Crystal	Symmetry	Case	Method	Result
YErHoDyO6	Ibca	-	r²SCAN	density ρ 7.70 g/cm3; formation energy with respect to competing phases 2 meV per atom
W9S16	Cmcm	-	r²SCAN+rVV10	density ρ 7.62 g/cm3; formation energy with respect to competing phases 132 meV per atom; cohesive energy of the solid 5.74 eV atom⁻¹
MoTi2B4C	R-3m	-	r²SCAN	density ρ 5.74 g/cm3; formation energy with respect to competing phases 48 meV per atom; cohesive energy of the solid 6.75 eV atom⁻¹; total density of states (TDOS) at EF 0.23 per eV per atom
CsSiTe2	P1	-	r²SCAN	density ρ 3.46 g/cm3; cohesive energy of the solid 3.10 eV atom⁻¹
Al2Cu2HTe4	C2	no spin	r²SCAN+rVV10	density ρ 5.38 g/cm3; cohesive energy of the solid 3.33 eV atom⁻¹; total density of states (TDOS) at EF 0.501 per eV per atom
NbTaHf10Si20As4	P-1	-	r²SCAN	density ρ 8.20 g/cm3; formation energy with respect to competing phases 34 meV per atom; cohesive energy of the solid 5.67 eV atom⁻¹; total density of states (TDOS) at EF 0.18 per eV per atom
Ir5Si3	Pbam	-	r²SCAN	density ρ 15.83 g/cm3; formation energy with respect to competing phases 110 meV per atom; cohesive energy of the solid 6.73 eV atom⁻¹; total density of states (TDOS) at EF 0.31 per eV per atom
Cu2NiCa2	Immm	-	r²SCAN	density ρ 4.62 g/cm3; formation energy with respect to competing phases 28 meV per atom; cohesive energy of the solid 3.41 eV atom⁻¹; total density of states (TDOS) at EF 0.51 per eV per atom
W4Mg3Se4S4Cl6	P-3	-	r²SCAN+rVV10	density ρ 5.48 g/cm3; formation energy with respect to competing phases 12 meV per atom; cohesive energy of the solid 4.70 eV atom⁻¹
ZrCoSe	P4/nmm	no spin	r²SCAN+rVV10	density ρ 7.07 g/cm3; cohesive energy of the solid 5.15 eV atom⁻¹; total density of states (TDOS) at EF 0.828 per eV per atom
Ni10Co5O16	C2	-	r²SCAN+U	density ρ 6.32 g/cm3; formation energy with respect to competing phases 81 meV per atom
C4N4S3	Pbcn	-	r²SCAN+rVV10	density ρ 1.96 g/cm3; formation energy with respect to competing phases 564 meV per atom; cohesive energy of the solid 4.84 eV atom⁻¹